Computed values

formula; case; functional; DOS near EF (about ±0.2 eV) [states/eV per atom]
B2 ruthenium monosilicide; -; PBEsol; 0.124
(111)-oriented Cu3Au-type TiPt₃ surface; 11.3-Å-thick slab; PBEsol; 0.472